formula & symmetry & method & number of electrons in occupied 5d states per La atom & occupied La 5d band center relative to the Fermi level [eV] & number of electrons in occupied 4f states per La atom & occupied La 4f band center relative to the Fermi level [eV] & number of electrons in occupied 5d states per Ir atom & occupied Ir 5d band center relative to the Fermi level [eV] \\
\hline
orthorhombic La$_2$Mg$_4$IrAg & Amm2 & r²SCAN & 2.7 & -1.80 & 0.2 & -1.32 & 8.5 & -2.28 \\